Calculations on Ag2Te3 (Immm, no. 71) with DFT-PBEsol yield a formation energy of 0.06 eV per atom.
With r2SCAN+SOC, we obtain for PtPd3Bi8(0001) (R-3, no. 148) (3.9 Å thick layer) (remark: doubtful) a work function of 3.81 eV.
Calculations on a (100) slab of Fe5Pt5Pd2 (approximately 12 Å thick, indexed in the ordered unit cell, with Co on the outermost Fe sites) with DFT-PBEsol yield a mean distance to the nearest neighbour of 2.534 Å, a height between the outermost atoms of 10.62 Å and a distance from a replaced site to the nearest atom of the rest of the film of 2.337 Å.
Calculations on neutral Pb on the Li site in beta-LiPb (Pm-3m, no. 221) (32 atoms/cell) with DFT (r2SCAN) yield a mean outward shift of the defect site's first shell of neighbours of 0.155 Å and a largest shift of a host atom of 0.155 Å.
With r2SCAN+rVV10, we obtain for a neutral Ni vacancy in VNiGa (I4mm) (27-atom cell) a density of states within about 0.4 eV of the Fermi level of 0.706 states/eV per atom.
Calculations on AuCu3In (Imma, no. 74) with DFT (LDA) yield a density of states within about 0.2 eV of the Fermi level of 0.287 states/eV per atom.
Calculations on a neutral Sn-on-Au antisite (4-fold site) in BaAu2AlSn (P4/nmm) (30-atom cell, from the pure elements) with hybrid DFT (HSE06) (remark: doubtful: it includes the strain energy of another functional's geometry) yield a formation energy of 0.43 eV.
With DFT (r2SCAN), we obtain for Ta3Mo5(100) (I4mm, no. 107) (4.5 Å thick layer) a work function of 4.54 eV.
With r2SCAN+SOC, we obtain for Y substituting for Mg in AlB2-type magnesium diboride (P6/mmm, no. 191) (1 out of 8) a density of states within about 0.4 eV of the Fermi level of 0.193 states/eV per atom.
With DFT-PBEsol, we obtain for tetragonal yttrium niobate an onset of strong absorption (10 per μm) of 4.269 eV, a reflectance at 589 nm of 16.90 %, a refractive index at 589 nm of 2.396, an extinction coefficient at 589 nm of 0.000, a refractive index at 193 nm of 2.603 and an extinction coefficient at 193 nm of 1.011.
With MACE-MPA-0 (machine-learned potential), we obtain for Ga2Al3P5 (Cm) a formation energy of -0.55 eV per atom.
With DFT (r2SCAN), we obtain for neutral As on the Ga site (next to 4 As) in Ga5NAs4 (Imm2, no. 44) (30-atom supercell, elemental reference states) a formation energy of 2.36 eV.
With DFT-PBEsol, we obtain for Fe substituting for Pt in ZrPtIn5 (P4/mmm) (1 in 4) (remark: doubtful) a net spin moment of the cell of 0.328 μB.
With hybrid DFT (HSE06), we obtain for neutral C on the N site (site 1 of 2) in Zr8Ge2C3N3 (P-3m1, no. 164) (48 atoms/cell) a density of states within about 0.4 eV of the Fermi level of 0.241 states/eV per atom.
With TASK, we obtain for the (100) surface of ScPdCu (Cmcm) (8.5 Å film) a density of states within about 0.2 eV of the Fermi level of 0.538 states/eV per atom.
Calculations on CoNiSnSb (Pmma, no. 51) with SevenNet-0 (machine-learned potential) yield a volume of 17.3 Å³ per atom.